Calculated properties

BiIn2BaSb in P21/m / r2SCAN+rVV10 / bulk modulus 32 GPa
Ir4Mn3Ge in R-3m / r2SCAN / bulk modulus 222 GPa
BiTlKF6 in Pmmm / r2SCAN / bulk modulus 65 GPa
Pd3Co2 in I4/mmm / r2SCAN / bulk modulus 183 GPa
Ni3Fe3C in Pbcm / PBEsol / bulk modulus 212 GPa
Bi3PbPt4HfY3 in P-4m2 / r2SCAN / bulk modulus 105 GPa
WMn3Al4Si4 in P4/nmm / r2SCAN / bulk modulus 187 GPa
AgPd9Ni2Te2 in P4/mmm / r2SCAN / bulk modulus 141 GPa
Mn3SiO8 in C2/m / r2SCAN+U / bulk modulus 262 GPa
CoTi3B in Pm-3m / r2SCAN / bulk modulus 130 GPa